Computed values

4H-SiC (space group P63mc), S on C's site next to a vacancy of Si, 4H polytype, charge 0, spin 1, on the hexagonal site of C and the hexagonal site of Si, about Cs symmetry, nucleus: C with 3 Si at 1.83 Å, with the most spin, mean of 2 alike / PBEsol on HSE06 geometries / carbon-13 contact hyperfine coupling: 41.4 MHz / ¹³C anisotropic hyperfine parameter b (A∥ = a + 2b): 21.1 MHz / local spin population from Voronoi analysis: 0.489 electrons
C (space group Fd-3m), O on C's site next to Sn on C's site, charge -1, spin 1/2, about C1 symmetry, nucleus: C with 3 C at 1.48 to 1.50 Å and 1 Sn at 2.52 Å, with the most spin / DD-PBE0 on HSE06 geometries / carbon-13 contact hyperfine coupling: 138 MHz / ¹³C anisotropic hyperfine parameter b (A∥ = a + 2b): 71.6 MHz / local spin population from Voronoi analysis: 0.598 electrons